First-principles data

[r2SCAN] O at the Mo(110)/α-Al₂O₃(0001) coincidence interface with Al-terminated α-Al₂O₃, one solute atom per 0.77 nm², matched at 11:4 surface cells, rotated by 7.1°, Al2O3 strained by 2.4% and -3.9% (remark: not checked against measurements; an idealized interface, with no sites tried inside the Al2O3; the cell's two interfaces act on each other across the thin layer): free-surface segregation energy (interstitial, bulk Mo reference, solute on the Mo fracture face, negative = binding) = -3.67 eV
[HSE06 (relaxed in HSE06) + transition-state theory with r²SCAN prefactors] an O vacancy in amorphous In-Ga-Zn oxide (In:Ga:Zn = 1:3:2), mean over samples (remark: a learned potential made the glass; not checked against measurements): Ea from an Arrhenius fit of the defect diffusivity over 100–400 °C, charge state +2 = 1.58 eV
[PBE0-D3(BJ) on r²SCAN+rVV10 geometries] PSG with a 1:8 P:Si atomic ratio (modeled as Si₃₂P₄O₇₄), reaction P-O + H2O → P-OH + H-O of one molecule with one P-O bond, at one 1.56 Å bond picked for a low transition state, with the attacked P bonded to 4 O, and the leaving O to 1 P and 1 Si at an angle of 153° to the bond (remark: barely checked against measurements; the glass is a bond-switching model; other bonds change too; probably about 0.2 eV too low, to judge by coupled cluster on molecules; the highest of 2 saddles; the H passes by way of another atom; a higher saddle may lie on the way): energy of the activated complex relative to the free gas and the bare glass = 0.92 eV, activation energy Ea from the lowest-energy pre-reaction state at the bond = 1.40 eV
[r²SCAN-D4//ωB97X-D3(BJ)] protonolysis reaction SiH₂I₂(g) + N₂H₄(g) → SiH₂INHNH₂(g) + HI(g) (remark: the same calculation in ωB97M-V missed its lab check on activation energies; the saddle lies below the separated products): Δ‡H at 298 K (singlet PES, referenced to separated reactants) = -5.5 kJ mol⁻¹
[rev-vdW-DF2] dissociation of adsorbed CN into adsorbed C and N atoms on the Co/Si-terminated CoSi(100) surface (remark: this method missed its lab check): Ea from the adsorbed reactant = 2.27 eV
[rev-vdW-DF2] SiH₂N(C(CH₃)(NCH₃))(CH₃)* → SiHN(C(CH₃)(NCH₃))(CH₃)* + H* on Si-terminated RhSi(011) (MnP-type, b < a < c): breaking Si-H bond distance at the TS = 3.51 Å, magnitude of the imaginary frequency at the transition state in the rigid-slab approximation = 480 cm⁻¹, net adsorbate charge at the transition state from Bader analysis = -0.34 e, ZPE correction to Ea,fwd = -0.04 eV
[r2SCAN] amorphous gallium zinc oxide with an atomic Ga:Zn ratio of 1:2, Ga atom (neighbours O at 1.82, 1.83, 1.87 and 1.90 Å; nearest metal Zn at 3.03 Å; 4.18 Å from the defect) at interstitial H (charge 0; as H on metal; nearest metals Zn at 1.7 Å, Ga at 1.9 Å, Ga at 2.7 Å, Zn at 2.9 Å and Ga at 2.9 Å) (remark: a learned potential made the glass; the structure isn't a minimum in HSE06; this method's Ga and In couplings were 30 to 70% too small in two measured radicals; the isotropic part lacks core polarization; this form is never the stable one in HSE06): ⁶⁹Ga Fermi-contact hyperfine constant = 23.4 MHz, ⁶⁹Ga principal HFCC (smallest in magnitude) = 19.4 MHz, ⁶⁹Ga hyperfine principal value (intermediate in magnitude) = 19.8 MHz, gallium-69 principal hyperfine parameter A of largest magnitude = 31.0 MHz
[DD-PBE0 on HSE06 geometries] diamond cubic Si (Fd3̄m), Sb–vacancy pair (E center), charge -2, spin 1/2, about D3d symmetry, nucleus: Sb with 6 Si at 2.82 to 2.83 Å, part of the defect, 2.82 Å from the atom with the most spin (remark: probably depends on the cell's size; sensitive to the k-mesh): e²qQ/h for ¹²¹Sb = -151 MHz, local spin population from Voronoi analysis = 0.067 electrons
[r²SCAN+rVV10//rev-vdW-DF2] Cl transfer from adsorbed cyclo[CH(SiCl₂)CHCHCHCH] to the Si-terminated IrSi(011) surface (indexed with b < a < c) to form adsorbed cyclo[CH(SiCl)CHCHCHCH] (remark: the same calculation in rev-vdW-DF2 missed its lab check): Ea from the adsorbed reactant = 0.42 eV
[RPBE] SrNi₂Ge (strontium nickel germanide) (P6₃/mmc) (remark: not checked against measurements): electron-phonon coupling strength λ = 0.307, λtr along the a axis = 0.298, c-axis transport electron–phonon coupling constant = 0.281, logarithmic average phonon frequency ω_log = 13.2 meV
[B2GP-PLYP-D3(BJ)//ωB97X-D3(BJ)] ionizing collision of an electron with a free TiCl(OH)₃ molecule producing Ti(OH)₃ + Cl⁺ + 2e (remark: not checked against measurements): Eth (thermochemical, 0 K) = 17.14 eV
[HSE06-D3//r²SCAN+rVV10] (3-dimethylaminopropyl)dimethylindium adsorbed on hydroxylated wurtzite ZnO(10-10), with 3.0 terminal OH, 3.0 bridging OH and 3.0 H2O per nm², coverage 0.75 per nm², intact (remark: not checked against measurements): adsorption energy, negative when adsorption is favourable = -0.85 eV
[PBEsol ΔSCF on r²SCAN+rVV10 geometries] amorphous Al2O3 with 7.2 OH per nm², C atom (bonded to 3 H and O) of intact adsorbed SiMe3(OMe), coverage 0.90 per nm² (remark: its lab check passed, but had no case like this; one small patch, and a learned potential made the glass; the surface is metastable, as it has a lower form): C 1s BE (vs. E_vac of the adsorbate-free surface, one-point calibration to experiment) = 292.02 eV
[r²SCAN+rVV10] freestanding (1̄11)-oriented monoclinic Hf₀.₅Zr₀.₅O₂ (P21/c) thin film with a thickness of 6 cation layers, Hf and Zr in alternate planes, bare, doped with 1 La for Hf and 1 interstitial H per 44 Å² cell, dopants in the middle layers (remark: not checked against measurements; the k-mesh can miss a band edge): E_vac − E_VBM at the surface with the higher E_vac = 6.82 eV, ionization energy of the surface with the lower vacuum level = 6.16 eV, electron affinity of the surface with the higher vacuum level = 3.46 eV, electron affinity (E_vac − EC), lower-E_vac surface = 2.80 eV, theoretical electronic band gap (counting any surface states) = 3.4 eV
[ωB97M-V//ωB97X-D3(BJ)] reaction SiClBrI₂(g) + e⁻ → SiBrI₂⁻(g) + Cl(g) (remark: not checked against measurements): Eth (thermochemical, 0 K) = 1.11 eV
[LAK on r²SCAN geometries] amorphous In-Ga-Zn-O (In:Ga:Zn = 1:3:6), Zn atom (neighbours O at 1.94, 1.98 and 2.05 Å; nearest metal Ga at 2.55 Å; 1.72 Å from the defect) at an O vacancy (charge +1; the missing O was bonded to 1 Ga and 2 Zn; nearest metals Ga at 1.6 Å, Zn at 1.7 Å, Zn at 2.6 Å, Ga at 3.0 Å and Zn at 3.7 Å) (remark: a learned potential made the glass; this form is never the stable one in HSE06): Ns↑ − Ns↓ in the atom's PAW sphere = 0.072 electrons, p-orbital spin population in the atom's PAW sphere = 0.075 electrons, d contribution to the atomic spin moment inside the PAW sphere = 0.006 electrons